DFT results

transition-state theory on r2SCAN+rVV10 run on a-Al2O3 with an OH site density of 7.2 sites/nm², reaction O-[C10H23Si]* + MoCl5 → O-MoCl4* + [C10H23Si]Cl at a full inhibitor layer of (dimethylamino)dimethyl(octyl)silane (bound by SiMe2(nOct)(NMe2) + H* → SiC10H23* + C2H7N; 2.7 per nm²), less one molecule per cell,, 1.11 nm² cell, gas at 10 Pa (remark: not checked against measurements; an unconfirmed saddle; energies may be too low, as the slab itself rearranged; one patch of a glass that a learned potential made; the slab has a lower form; with estimated vibrations) finished: lg(A/s⁻¹) for the forward reaction of the adsorbed reactant, T = 400 °C = 11.3, log k (base 10, k in s⁻¹) for the surface reaction from the adsorbed state at 400 °C = 3.7
transition-state theory on r2SCAN+rVV10 run on pristine Ru(0001), reaction Hf(NMe2)4 → C8H23HfN4* + H* (by C-H scission; Hf(NMe2)4 = tetrakis(dimethylamido)hafnium) at a full inhibitor layer of butylphosphonic acid (bound by BuPO3H2 → PC4H10O3* + ½ H2; 5.7 per nm²), 1.57 nm² cell, gas at 10 Pa (remark: not checked against measurements; a surface atom is drawn up, over an unknown barrier; from a constrained structure, not a true saddle; its electronic state is in doubt; the reference layer relaxed to a lower form; with estimated vibrations) finished: lg(A/s⁻¹) for the forward reaction of the adsorbed reactant, T = 250 °C = 8.6, log k (base 10, k in s⁻¹) for the surface reaction from the adsorbed state at 250 °C = -75.5